K2MgCl4 (space group I4/mmm, tetragonal) | DFT-PBEsol | lattice constant a: 4.917 Å | lattice constant c: 15.46 Å | density: 2.171 g/cm³ | mean distance to the nearest neighbour: 2.637 Å | shortest distance between two atoms: 2.459 Å; vs expt.: a = 4.94, c = 15.58 Å (K2NiF4 type)
TaWS4 (space group P-3m1), neutral W vacancy, 36-atom cell | PBE+D3(BJ) | mean outward shift of the defect site's first shell of neighbours: 0.024 Å | largest shift of a host atom: 0.320 Å
LaFeSi (space group P4/nmm), (100) surface, 4.0 Å film | revPBE (remark: doubtful) | density of states within about 0.2 eV of the Fermi level: 1.373 states/eV per atom
Sn4Si4C5Ge3 (space group Pm), B substituting for C (next to 2 Si and 2 Sn), 1 in 10 | DFT (LDA) (remark: doubtful: it includes the strain energy of another functional's geometry) | substitution energy: -1.26 eV